formula, theory, remark, thermochemical threshold E_th(0 K) [eV]
gas-phase dissociative ionization e⁻ + Sn(NHMe)(NEtMe) → Sn(NEtMe)⁺ + NHMe + 2 e⁻, B2GP-PLYP-D3(BJ)//ωB97X-D3(BJ), not checked against measurements, 8.96